DFT results

Ti3Pb2O8 (space group C2/m, monoclinic), gap: HSE06, wavelength: 589, thickness: 500 / r2SCAN with spin-orbit coupling, by independent particles and with the shift to HSE06's gap, where absorption reaches 1 per μm (remark: by direct transitions alone, 0.73 eV above the indirect gap) / E(α = 1 μm⁻¹) with SOC: 3.59 eV
SbSiTe3 (space group R-3), gap: HSE06, wavelength: 589, thickness: 500 / r2SCAN with spin-orbit coupling, by independent particles and with the shift to HSE06's gap, where absorption reaches 1 per μm / E(α = 1 μm⁻¹) with SOC: 0.92 eV
yttrium(III) telluride (space group Fddd, orthorhombic), gap: HSE06, wavelength: 589, thickness: 500 / r2SCAN with spin-orbit coupling, by independent particles and with the shift to HSE06's gap, where absorption reaches 1 per μm (remark: 1.01 eV above the gap) / E(α = 1 μm⁻¹) with SOC: 1.93 eV
InS (space group P63/mmc), gap: HSE06, wavelength: 589, thickness: 500 / r2SCAN with spin-orbit coupling, by independent particles and with the shift to HSE06's gap, where absorption reaches 1 per μm / E(α = 1 μm⁻¹) with SOC: 1.79 eV
bismuth tungstate (space group Aea2, orthorhombic), gap: HSE06, wavelength: 589, thickness: 500 / r2SCAN with spin-orbit coupling, by independent particles and with the shift to HSE06's gap, where absorption reaches 1 per μm (remark: 0.51 eV above the gap) / E(α = 1 μm⁻¹) with SOC: 3.77 eV